Formula  Symmetry  System  Theory  Remark  Result
Ti3MnB8  P6/mmm, no. 191  -  r²SCAN, quasi-harmonic to first order  -  average linear CTE at 300 K (r2SCAN) 5.8 ppm/K; mean αL (r²SCAN, 300–1000 K) 7.9 ppm/K; thermodynamic Gruneisen parameter γth at T = 300 K from the r2SCAN meta-GGA 1.37; thermal pressure coefficient αK_T at 300 K calculated with r²SCAN 4.07 MPa/K
orthorhombic SiS2  -  -  ensemble Monte Carlo (on r²SCAN's valleys corrected by HSE06)  with couplings borrowed from higher states  drop in electron drift velocity from its peak to its value at twice the peak field 11 %; peak drift velocity vp of electrons 0.88 10⁷ cm/s; electric field to reach 90% of the maximum electron drift velocity 270 kV/cm; Monte Carlo electron mobility along the field 96 cm²/(V s); mean electron energy ⟨E⟩ (F = 100 kV/cm) 0.054 eV; transient electron drift velocity averaged over the initial 50 nm at 100 kV/cm 0.53 10⁷ cm/s
Ba2La2MgTi3O12  R-3m, no. 166  -  DFT (r2SCAN)  -  average volume per atom 12 A^3/atom
Al3Ge10P3(101) surface  Pmm2, no. 25  -  r²SCAN+rVV10  may be polar  surface energy γ 1.3 J m-2
PbPt2GaAl3O11  P63mc, no. 186  -  DFT (r2SCAN)  -  density 8.09 g/cc; energy above the lowest-energy combination of other phases 65 meV/atom; cohesion energy 5.25 eV per atom
SrPbMn2Si2O9  Pca21, no. 29  -  r²SCAN+U  -  average volume per atom 13 A^3/atom
InGa2Al2Sb5  C2, no. 5  carriers: holes  PBEsol, with HSE06's band energies  -  μh (best axis, full matrix elements) 740 cm²/(V s); weighted hole mobility μw,h 210 cm²/(V s); τm (holes) 130 fs; abs(S) at nh = 10¹⁸ cm⁻³ (same model) 360 uV/K; acoustic-phonon share of the inverse hole mobility 1/μh (nearest 5%) 25 %; valence-band DOS mass m*_DOS based on HSE06 band energies 0.45 m_0
tetragonal perovskite BaTiO3  -  -  r²SCAN+rVV10  -  magnetization M 0.0 Bohr magnetons per atom
rhombohedral KIO3  -  -  DFT (r2SCAN)  -  shear modulus 14.8 GPa; modulus of elasticity 37.5 GPa
L12 TiAl3  Pm-3m, no. 221  -  DFT (r2SCAN)  -  rms Fermi velocity 6.37 10⁵ m/s; ωp (E ∥ a) 6.05 eV; plasma frequency along the b axis 6.05 eV; unscreened plasma frequency along c 6.05 eV
Ba2ZrTe2Se2  Pbam  (201) surface  r²SCAN+rVV10  -  valence band maximum below the vacuum level 4.5 eV
Sc2BeAl3  P63/mmc  -  DFT (r2SCAN)  the magnetic order is undecided  maximum atomic magnetic moment μ_max 0.16 μ_B; magnetization 0.07 T; magnitude of the spin polarisation P at the Fermi energy 18 %; ferromagnetic stabilization energy relative to the lowest competing magnetic order 0.0 meV per magnetic atom